{"compound": "otherwise bare GaSb(110)", "system": "reaction SiH3* → SiH2* + H* (decomposition of an adsorbed fragment; the group's H moves to a surface Ga atom that is two bonds from its site, and its Si atom bonds to a surface Sb atom that is bonded to its site) at two bonded surface atoms (Ga-SiH3 and Sb-H), surface supercell of 1.58 nm²", "method": "rev-vdW-DF2//r²SCAN+rVV10", "remark": "r2SCAN+rVV10 missed its lab check on barriers", "activation barrier [eV]": 1.30, "reverse barrier [eV]": 0.54}
{"compound": "hydroxylated rutile SnO2(110), with 4.7 terminal OH and 4.7 bridging OH per nm²", "system": "reaction O-SnMe3* + H2O → O-SnMe2(OH)* + CH4 (co-reactant's ligand exchange; following O-H* + SnMe4 → O-SnMe3* + CH4; the grafted Sn is bonded to one O of the surface), 1.29 nm² cell", "method": "RPBE//r²SCAN+rVV10", "remark": "r2SCAN+rVV10 missed its lab check on barriers; other bonds change too; sensitive to the slab's thickness", "activation barrier (from the adsorbed state) [eV]": 1.62, "transition-state energy (relative to the separated reactants) [eV]": 1.34, "reverse barrier (from the adsorbed products) [eV]": 2.08}